DFT results

At the DFT-HSE06 level, a gallium-on-tin substitution (next to 3 Ge and 1 Sn) in Sn$_{5}$SiGe$_{6}$ [P1] (1-in-10 replacement) (remark: doubtful: it includes the strain energy of another functional's geometry) shows a ΔE$_{sub}$ of 0.00 eV.
According to SevenNet-l3i5 (machine-learned potential), the (0001) β-U$_{2}$N$_{3}$ surface (11.3-Å-thick slab) has a surface formation energy of 1.14 J/m².
At the DFT-HSE06 level, Na$_{2}$K$_{3}$I$_{5}$ [Immm] shows a computed smallest valence-to-conduction band gap at the same k-point of 4.665 eV.
At the DFT-r2SCAN level, the (100) ZnMgS$_{2}$ surface [Pmn2$_{1}$] (11.7-Å-thick slab) shows a surface formation energy of 0.54 J/m².